Simulation summary

Formula  Theory  Remark  Allen-Feldman thermal conductivity at 300 K [W/(m K)]  Thermal diffusivity at 300 K [mm²/s]
amorphous Ti0.53Ta0.3Nb0.11Si0.06Ox  r2SCAN+rVV10  a learned potential made the glass; this method failed its lab check; its conductivities tend to be low  0.876  0.363
amorphous In43Sn32Al25 oxide  r2SCAN+rVV10  a learned potential made the glass; this method failed its lab check; its conductivities tend to be low  0.795  0.322
amorphous Al0.48Hf0.33Ti0.19Ox  r2SCAN+rVV10  a learned potential made the glass; this method failed its lab check; its conductivities tend to be low  0.962  0.382
amorphous Si0.52B0.24P0.17Zn0.07Ox  r2SCAN+rVV10  a learned potential made the glass; this method failed its lab check; its conductivities tend to be low  0.727  0.427
amorphous Al0.58B0.23Si0.19Ox  r2SCAN+rVV10  a learned potential made the glass; this method failed its lab check; its conductivities tend to be low  1.03  0.488
amorphous Y-Al-O-N (cation ratio Y:Al = 79:21, N/(N+O) = 0.07)  r2SCAN+rVV10  a learned potential made the glass; this method failed its lab check; its conductivities tend to be low  0.900  0.391
amorphous Ge–Te–Se (34 at.% Ge, 35 at.% Te and 31 at.% Se)  r2SCAN+rVV10  a learned potential made the glass; this method failed its lab check; its conductivities tend to be low  0.138  0.110
amorphous Ge15S40Te29Se16  r2SCAN+rVV10  a learned potential made the glass; this method failed its lab check; its conductivities tend to be low  0.139  0.110
amorphous Al0.65Ti0.19Hf0.16Ox  r2SCAN+rVV10  a learned potential made the glass; this method failed its lab check; its conductivities tend to be low  1.15  0.448
amorphous In–As–Se–S (17 at.% In, 21 at.% As, 56 at.% Se and 6 at.% S)  r2SCAN+rVV10  a learned potential made the glass; this method failed its lab check; its conductivities tend to be low  0.165  0.117
amorphous Sb–Se (26 at.% Sb and 74 at.% Se)  r2SCAN+rVV10  a learned potential made the glass; this method failed its lab check; its conductivities tend to be low  0.154  0.116
amorphous Sb–S (33 at.% Sb and 67 at.% S)  r2SCAN+rVV10  a learned potential made the glass; this method failed its lab check; its conductivities tend to be low  0.197  0.140
amorphous Hf0.54La0.46Ox  r2SCAN+rVV10  a learned potential made the glass; this method failed its lab check; its conductivities tend to be low  0.752  0.328
amorphous Ag–Ga–Ge–Se (20 at.% Ag, 19 at.% Ga, 27 at.% Ge and 34 at.% Se)  r2SCAN+rVV10  a learned potential made the glass; this method failed its lab check; its conductivities tend to be low  0.253  0.146
amorphous LaAlOx (La:Al = 56:44)  r2SCAN+rVV10  a learned potential made the glass; this method failed its lab check; its conductivities tend to be low  0.754  0.352
amorphous In38Zn34Hf28 oxide  r2SCAN+rVV10  a learned potential made the glass; this method failed its lab check; its conductivities tend to be low  0.802  0.309
amorphous Ge–Sb–Te–Se (20 at.% Ge, 15 at.% Sb, 37 at.% Te and 28 at.% Se)  r2SCAN+rVV10  a learned potential made the glass; this method failed its lab check; its conductivities tend to be low  0.137  0.112
amorphous Hf76Ti13La11 oxide  r2SCAN+rVV10  a learned potential made the glass; this method failed its lab check; its conductivities tend to be low  0.837  0.332
amorphous SiNH (atomic ratio Si:N:H = 55:8:37, density 1.890 g/cm³)  r2SCAN+rVV10  a learned potential made the glass; this method failed its lab check; its conductivities tend to be low  0.474  0.281
amorphous Hf73Y27 oxide  r2SCAN+rVV10  a learned potential made the glass; this method failed its lab check; its conductivities tend to be low  0.840  0.341
amorphous germanium-silicon-selenium (50 at.% Ge, 20 at.% Si and 30 at.% Se)  r2SCAN+rVV10  a learned potential made the glass; this method failed its lab check; its conductivities tend to be low  0.261  0.168
amorphous ZrWOx (Zr:W = 83:17)  r2SCAN+rVV10  a learned potential made the glass; this method failed its lab check; its conductivities tend to be low  0.907  0.378
amorphous Ta0.6Ba0.4Ox  r2SCAN+rVV10  a learned potential made the glass; this method failed its lab check; its conductivities tend to be low  0.470  0.242
amorphous Hf58Sc23Al19 oxide  r2SCAN+rVV10  a learned potential made the glass; this method failed its lab check; its conductivities tend to be low  0.867  0.343